Calculated properties

B3LYP-D4/C-PCM gives the second intermediate in the aqueous oxidation of the Si-Sb bond of SiH2(OH)-SbH2 (a cluster model of antimony-doped silicon) by H2O2 with NH3 (3 further explicit waters, etchant at 1 mol/L, its parts already together, multistep oxidation; at this point: with the bond broken and a new group on the center) a Si-Sb bond distance (bond to the leaving group) of 4.213 Å.